r2SCAN shifted to the HSE06 gap gives RbBe2AsH2 (No. 63) a refractive index n_a at 589 nm of 2.11, a refractive index n_b at 589 nm of 2.27 and a real part of the refractive index for E ∥ c at 589 nm of 2.23.

r2SCAN+rVV10 predicts that Cs6PbSe4 (No. 186) has a convex hull distance ΔE_hull of 0.0 meV/atom, an atomisation energy per atom of 2.94 eV/atom, a mass per unit volume of 4.66 g/cm3 and a spin-orbit-corrected formation energy per atom of -1.233 eV/atom.

r2SCAN+rVV10 gives MgRh2Bi4 (No. 166) a cell volume per atom of 24.1 Å^3/atom.

r2SCAN+U predicts that BaMnO2Br (No. 63) has a net magnetic moment μ of 0.00 Bohr magnetons per atom.

r2SCAN+U gives Cs3VF6 (No. 14) a saturation magnetization of 0.11 T.

r2SCAN+rVV10 shifted to the HSE06 gap gives C9H8N4 (No. 86) an absorption threshold for vertical transitions at α = 1 μm⁻¹ of 7.44 eV, a computed absorption onset energy minus bandgap of 0.07 eV, an absorption threshold for vertical transitions at α = 10 μm⁻¹ of 7.52 eV, a 589 nm absorption coefficient due to k-conserving transitions of 0.00 per μm and a theoretical maximum power conversion efficiency of a 0.5 μm thick solar cell from direct absorption of 0.0 %.

r²SCAN predicts that antiperovskite Sc3SnC has a G-modulus of 88.4 GPa, an E of 208 GPa, a Poisson's ratio σ of 0.18, a mass per unit volume of 4.77 g/cm3, an inverse volume compressibility of 108 GPa and a Ranganathan–Ostoja-Starzewski anisotropy index of 0.02.

r²SCAN gives AgGa(SeO4)2 (No. 147) a Se-site V_zz of -7.92 ×10²¹ V/m² and a Se-site field-gradient asymmetry parameter of 0.00.

r²SCAN gives Y3As2P (No. 70) an Y-4d N(E_F) per eV per Y atom of 0.075, an As-4s N(E_F) per eV per As atom of 0.00, an As-4p N(E_F) per eV per As atom of 0.068 and a P-3p N(E_F) per eV per P atom of 0.056.

r2SCAN+rVV10 gives BaAsN (No. 12) a bare plasma frequency ω_pl of 1.59 eV, a v_F,rms of 2.47 ×10⁵ m/s, a product of electrical resistivity ρ and carrier mean free path λ of 51.8 ×10⁻¹⁶ Ω m², an ω_p,min of 1.53 eV, an ω_p,max of 1.65 eV and an electrical resistivity times electron mean free path (ρ·λ) for transport along the best axis of 50.5 ×10⁻¹⁶ Ω m².

r²SCAN predicts that Pd3Pt4Cu (No. 12) has a computed fundamental gap including spin–orbit effects of 0.00 eV.

r²SCAN gives MgCrPd14 (No. 123) a bulk modulus B of 169 GPa.